Formula & System & Method & Remark & Minimum bond distance r$_{min}$(Hf–N) [Å] & max. Hf-N bond distance [Å] & Distance from adsorbate Hf to the bonded surface O atom [Å] & z − z(top heavy atom of the adsorbate-free surface) [Å] \\
\hline
hydroxylated wurtzite-phase ZnO(10$\bar{1}$0) carrying 3.0 terminal and 3.0 bridging OH with 3.0 co-adsorbed H$_2$O per nm² & Hf atom (in C8H25HfN4; bonded to 4 N, and to O of the surface) of reacted Hf(NMe2)4 (turned into C8H25HfN4 (with H from the slab, on O)), θ = 0.75 nm⁻² & r2SCAN+rVV10 & other products may be lower & 2.03 & 2.41 & 2.03 & 2.0 \\